{"formula": "tetragonal Ni4LaKP4", "sg": "P4/nmm, no. 129", "xc": "r²SCAN", "net magnetization [μB per atom]": 0.0}
{"formula": "tetragonal NiBiO4", "sg": "I4_1md, no. 109", "xc": "r²SCAN+U", "net magnetization [μB per atom]": 0.2}
{"formula": "L12 CoNi3", "sg": "Pm-3m", "xc": "r²SCAN", "net magnetization [μB per atom]": 1.0, "measured": "CoNi3 (Fm-3m): saturation moment per atom = 0.9 μB (extrapolated to 0 K and infinite field, magnetic induction)"}
{"formula": "cubic PdAc", "sg": "Pm-3m, no. 221", "xc": "r²SCAN", "net magnetization [μB per atom]": 0.0}
{"formula": "Zn2BeO3", "sg": "Imm2", "xc": "r²SCAN+rVV10", "net magnetization [μB per atom]": 0.0}
{"formula": "hexagonal V4ZnN3", "sg": "P-6m2, no. 187", "xc": "r²SCAN", "net magnetization [μB per atom]": 0.0}
{"formula": "monoclinic Re2WCa2O12", "sg": "C2/c, no. 15", "xc": "r²SCAN", "net magnetization [μB per atom]": 0.0}
{"formula": "trigonal Ti3Al8N12", "sg": "P31m, no. 157", "xc": "PBEsol", "net magnetization [μB per atom]": 0.0}
{"formula": "trigonal Y3N2S", "sg": "P-3m1, no. 164", "xc": "PBEsol", "net magnetization [μB per atom]": 0.0}
{"formula": "orthorhombic NbTi3N4", "sg": "Cmmm, no. 65", "xc": "r²SCAN", "net magnetization [μB per atom]": 0.0}
{"formula": "ScW4C5", "sg": "P63/mmc", "xc": "r²SCAN", "net magnetization [μB per atom]": 0.0}
{"formula": "trigonal Os3MoSc2", "sg": "P-3m1, no. 164", "xc": "r²SCAN+rVV10", "net magnetization [μB per atom]": 0.0}